Calculated properties

PtIrBaO6 (#149) was studied in r²SCAN, where its volume equals 15.3 Å³/atom.
The neutral iridium vacancy (site 1 of 2) in Ir3B2 (#43) (30 atoms/cell) was studied in r2SCAN+SOC, where its density of states within about 0.4 eV of the Fermi level equals 0.506 states/eV per atom.
Within HSE06, selenium substituting for chlorine in a sheet of ZrBrCl (12.5% Se-doped) (remark: doubtful: the step to a band edge, which was taken from another method's bands, may not hold here) is found to have a calculated widest gap near the Fermi level of 0.843 eV and a calculated gap between filled and empty levels of 0.843 eV.
RhTi5Sb2 (101) (#140) (slab thickness = 11.5 Å) was studied in r²SCAN, where its surface energy equals 1.60 J/m2.
Sn5Mg3O8 (#99) was studied in r²SCAN (remark: doubtful: it includes the strain energy of another functional's geometry), where its formation energy equals -1.76 eV/atom.
Mo4W2TaTi2 (#12) was studied in r²SCAN, where its volume equals 16.0 Å³/atom.
Within HSE06, Al2Ag5 (110) (#139) (slab thickness = 4.3 Å) is found to have a work function of 4.33 eV.
Within r²SCAN, the (010) surface of Rh2Pd13 (P-1) (11.6 Å film) is found to have a calculated band gap of 0.00 eV.
Os2CeSi2 (100) (#139) (slab thickness = 6.2 Å) was studied in r²SCAN, where its surface energy equals 2.48 J/m2.
Within HSE12s, Re3Ta3S11Cl (#2) (distant dopant pair) is found to have a density of states within about 0.4 eV of the Fermi level of 0.158 states/eV per atom.
Within vdW-DF3-opt2, Ag4SiO4 (001) (#86) (slab thickness = 7.0 Å) (remark: doubtful: it includes the strain energy of another functional's geometry) is found to have a surface energy of 0.76 J/m2.
Pd substituting for Ir in Ca2IrNiO6 (C2/m) (1 in 4) was studied in r²SCAN, where its net spin moment of the cell equals 15 μB and its largest spin moment on one atom equals 1.663 μB.
Pb7Ga2 (P-31m) was studied in vdW-DF-cx, where its density of states within about 0.4 eV of the Fermi level equals 0.482 states/eV per atom.
A neutral P vacancy (site 3 of 4) in P (Amm2) (24-atom cell) was studied in HSE12, where its calculated gap between filled and empty levels equals 0.785 eV, its net spin moment of the cell equals 1 μB and its largest spin moment on one atom equals 0.332 μB.
Lithium substituting for gallium (9-fold site) in Ga3Co2Ca (#63) (site fraction 1/12) was studied in SevenNet-0 (machine-learned potential), where its substitution energy equals 0.73 eV.
Within r²SCAN, the neutral aluminum vacancy (next to 9 Al and 3 Ga) in Al3Ga2 (#166) (65 atoms/cell) is found to have a density of states within about 0.4 eV of the Fermi level of 0.356 states/eV per atom.
Within PET-OMat-S (machine-learned potential), Nb2CrCo (P4/mmm) is found to have a volume of 14.7 Å³/atom.
Within r²SCAN, In3Mg2Ca3 (010) (#71) (slab thickness = 7.4 Å) is found to have a mean distance to the nearest neighbour of 3.133 Å, a distance between the film's outermost nuclei of 5.496 Å and a shortest distance between two atoms of 2.947 Å.
HfTiSi2 (C2) was studied in AM05, where its density of states within about 0.4 eV of the Fermi level equals 0.397 states/eV per atom.
Within vdW-DF-cx, an ultrathin sheet of TaZrHfS6 (#149) (1L) is found to have a density of states within about 0.2 eV of the Fermi level of 0.429 states/eV per atom.
Within r²SCAN, FeZr3N (#63) is found to have a volume of 16.1 Å³/atom.
Ag4CuIn (P4/mmm) was studied in MACE-MPA-0 (machine-learned potential), where its volume equals 17.9 Å³/atom.
Within GGA-PBEsol, Hf substituting for Y in YFeIn5 (Pmmm) (1 in 4) is found to have a lattice constant a of 4.505 Å, a lattice constant b of 4.502 Å, a lattice constant c of 7.409 Å, a mean distance from the doped site to its 12 nearest neighbours of 3.157 Å and a change in volume per atom of -1.702 %.
Ga2MgGeO6 (#15) was studied in HSE06, where its calculated band gap equals 4.11 eV.
BiAlSr2O6 (#87) was studied in LDA, where its mean electron effective mass equals 0.38 m_e.
Silver substituting for platinum (site 2 of 4) in SnZn2Pt9 (#123) (site fraction 1/18) was studied in GGA-PBEsol, where its density of states within about 0.4 eV of the Fermi level equals 0.671 states/eV per atom.
The (100) surface of Cd2Hg2ZnSe5 (I-4m2) (4.2 Å film) was studied in HISS, where its calculated band gap equals 2.51 eV.
Ga substituting for In in ScInMn2O6 (R3) (1 in 4) was studied in GAM (remark: doubtful: it includes the strain energy of another functional's geometry), where its substitution energy equals -0.42 eV.
Ag2Au3 (110) (#83) (slab thickness = 18.0 Å) was studied in GGA-PBEsol, where its work function equals 4.67 eV.
Within GGA-PBEsol, the (001) surface of Ag6Al (C2/m) (18.8 Å film) is found to have a surface energy of 1.22 J/m2.
Within HSE06, neutral antisite manganese on the hafnium sublattice in HfMnF6 (#225) (32 atoms/cell) (remark: doubtful) is found to have a calculated widest gap near the Fermi level of 1.962 eV.
Within r2SCAN+rVV10, neutral antisite ruthenium on the aluminum sublattice in AlCoRu (#216) (24-atom supercell, referenced to the pure elements) (remark: doubtful: it includes the strain energy of another functional's geometry) is found to have a formation energy of 1.69 eV.